Simulation summary

Crystal	Symmetry	Method	Remark	top zone-centre optical mode [cm-1]
Ba3MgO	Pm-3m, No. 221	optB88-vdW	without LO-TO splitting	138
In5Ga2P5As2	R3m, No. 160	HSE06	without LO-TO splitting	371